Calculated properties

At the HSE06+D3(BJ) level, iodyl fluoride (Cc) (remark: doubtful: it relaxed to a cell whose proportions differ from the given one's by over 8%) shows a computed band gap of 4.48 eV.
According to HSE, ordered ZnS0.5Se0.5 (P3m1) (+1% (0001) biaxial strain, out-of-plane dimension fixed) has a computed band gap of 2.63 eV.
According to rVV10, Sr3Lu4O9 (R3) has a computed band gap of 3.07 eV.
According to WC, ordered MoSi0.5Ge1.5 (Amm2) has a computed band gap of 0.00 eV.